According to rev-vdW-DF2, adsorbed H2O2 on Rh(111) with preadsorbed O at 11.9 atoms/nm² (1.01 nm² of surface per periodic cell) (remark: this method missed its lab check on clean surfaces; an adsorbed state may be short-lived) has a change in adsorption energy relative to the clean surface (positive = weaker binding) of -0.02 eV.